| Formula | Case | Method | Remark | Result |
|---|---|---|---|---|
| gas-phase ion-pair formation e⁻ + TiCl3(SMe) → TiCl3⁻ + SMe⁺ + e⁻ | - | B2GP-PLYP-D3(BJ)//ωB97X-D3(BJ) | not checked against measurements | thermochemical threshold energy at 0 K 10.08 eV |
| β-Si3N4 | Al_Si–V_N pair, charge -1, spin 1/2, on the N site with 3 Si at a mean 1.73 Å, about Cs symmetry, nucleus: N with 2 Si at 1.70 Å and 1 Al at 1.89 Å, 2.98 Å from the atom with the most spin | r²SCAN on HSE06 geometries | in a test radical the isotropic part was over 25% off the all-electron value | isotropic ¹⁴N hyperfine coupling a 11.9 MHz; axial ¹⁴N hyperfine coupling b (A∥ = a + 2b) 1.30 MHz |